With r²SCAN, we obtain for CuSc2TaN4 (P21/m) a density of 7.15 g/cm^3, an energy above the convex hull of competing phases of 128 meV per atom, a cohesive energy (E_coh) of 6.27 eV atom⁻¹ and a total DOS at the Fermi energy of 0.03 per eV per atom.

Calculations on HfO12W4 (#2) with r²SCAN+U yield a density of 8.67 g/cm^3.

Calculations on In2GeO2 (P-421m) with r²SCAN yield a density of 5.69 g/cm^3, an energy above the convex hull of competing phases of 12 meV per atom and a cohesive energy (E_coh) of 4.10 eV atom⁻¹.

Calculations on Nb4Mn3Be5 (P-6m2) with r²SCAN yield a density of 6.46 g/cm^3, a cohesive energy (E_coh) of 4.66 eV atom⁻¹ and a total DOS at the Fermi energy of 0.59 per eV per atom.

Calculations on Nb2O7Si (#3) with r²SCAN+rVV10 yield a density of 4.21 g/cm^3, an energy above the convex hull of competing phases of 21 meV per atom and a cohesive energy (E_coh) of 6.78 eV atom⁻¹.

With r²SCAN, we obtain for Nd2Cu2O5 (Pbam) a density of 7.66 g/cm^3 and an energy above the convex hull of competing phases of 31 meV per atom.

Calculations on CeHgO3Rb (#189) with r²SCAN yield a density of 6.80 g/cm^3, an energy above the convex hull of competing phases of 296 meV per atom, a cohesive energy (E_coh) of 4.33 eV atom⁻¹ and a total DOS at the Fermi energy of 0.26 per eV per atom.

With r²SCAN+rVV10, we obtain for CoNi2PZr (#59) a density of 7.65 g/cm^3, an energy above the convex hull of competing phases of 44 meV per atom, a cohesive energy (E_coh) of 5.60 eV atom⁻¹ and a total DOS at the Fermi energy of 0.62 per eV per atom.

With r²SCAN+rVV10, we obtain for La2PdS5 (#2) a density of 4.85 g/cm^3, an energy above the convex hull of competing phases of 170 meV per atom and a cohesive energy (E_coh) of 5.12 eV atom⁻¹.

With r²SCAN+U, we obtain for AlO4V2 (#19) a density of 4.33 g/cm^3 and an energy above the convex hull of competing phases of 88 meV per atom.

Calculations on In2S3 (Fddd) with r²SCAN+rVV10 yield a density of 4.78 g/cm^3 and a cohesive energy (E_coh) of 3.65 eV atom⁻¹. When In2S3 (I41/amd) is measured, the cohesive energy is 3.45 eV per atom (heats of formation). When In2S3 (β, I41/amd) is measured, the density is 4.613 g/cm³ (single crystal).

Calculations on CuFeKrNiS4 (#2) with r²SCAN+rVV10 yield a density of 4.02 g/cm^3, an energy above the convex hull of competing phases of 94 meV per atom, a cohesive energy (E_coh) of 3.64 eV atom⁻¹ and a total DOS at the Fermi energy of 0.26 per eV per atom.

Calculations on MnNi6Be3Si2 (P4/nmm) with revTPSS yield a density of 6.84 g/cm^3 and a total DOS at the Fermi energy of 0.52 per eV per atom.

With r²SCAN, we obtain for YNi2Au3 (Pc) a density of 13.28 g/cm^3, an energy above the convex hull of competing phases of 67 meV per atom, a cohesive energy (E_coh) of 4.39 eV atom⁻¹ and a total DOS at the Fermi energy of 0.32 per eV per atom.

Calculations on Ba4FMn2O11SbTa (#8) with r²SCAN yield a density of 6.99 g/cm^3, an energy above the convex hull of competing phases of 12 meV per atom and a cohesive energy (E_coh) of 5.68 eV atom⁻¹.

With r²SCAN, we obtain for GeMnTi6 (#11) a density of 5.24 g/cm^3, an energy above the convex hull of competing phases of 55 meV per atom, a cohesive energy (E_coh) of 4.63 eV atom⁻¹ and a total DOS at the Fermi energy of 0.92 per eV per atom.

Calculations on Ag2RhSe5Si (#11) with r²SCAN+rVV10 yield a density of 5.96 g/cm^3, an energy above the convex hull of competing phases of 48 meV per atom and a cohesive energy (E_coh) of 3.74 eV atom⁻¹.

With r²SCAN+U, we obtain for Au2CrO6Pt (#76) a density of 9.14 g/cm^3, an energy above the convex hull of competing phases of 30 meV per atom and a total DOS at the Fermi energy of 0.28 per eV per atom.

With r²SCAN, we obtain for Ag4CaMgO4 (#164) a density of 7.07 g/cm^3, an energy above the convex hull of competing phases of 112 meV per atom, a cohesive energy (E_coh) of 3.89 eV atom⁻¹ and a total DOS at the Fermi energy of 0.31 per eV per atom.

Calculations on Ruddlesden-Popper Sr3Mo2O7 (I4/mmm) with r²SCAN yield a density of 5.79 g/cm^3, an energy above the convex hull of competing phases of 0 meV per atom, a cohesive energy (E_coh) of 5.75 eV atom⁻¹ and a total DOS at the Fermi energy of 0.35 per eV per atom.

Calculations on BaCo2N2 (#164) with r²SCAN yield a density of 6.98 g/cm^3, an energy above the convex hull of competing phases of 348 meV per atom, a cohesive energy (E_coh) of 4.27 eV atom⁻¹ and a total DOS at the Fermi energy of 0.41 per eV per atom.

With r²SCAN, we obtain for Sr2HfVC2N2 (P63/mmc) a density of 6.83 g/cm^3, an energy above the convex hull of competing phases of 185 meV per atom, a cohesive energy (E_coh) of 5.77 eV atom⁻¹ and a total DOS at the Fermi energy of 0.15 per eV per atom.

Calculations on BiGaO5Zr (#139) with r²SCAN+rVV10 yield a density of 6.28 g/cm^3, an energy above the convex hull of competing phases of 179 meV per atom and a cohesive energy (E_coh) of 5.57 eV atom⁻¹.

With r²SCAN, we obtain for Rh7IrAl8 (P4/mmm) a density of 8.85 g/cm^3, an energy above the convex hull of competing phases of 0 meV per atom, a cohesive energy (E_coh) of 5.77 eV atom⁻¹ and a total DOS at the Fermi energy of 0.24 per eV per atom.